Crystal & Functional & Remark & Ideal work of separation (W_sep) [J/m2] \\
\hline
tetragonal BaTiO3(100) with a B13C2(0001) overlayer & r2SCAN+rVV10 & this method failed a lab check: work of separation & 2.95 \\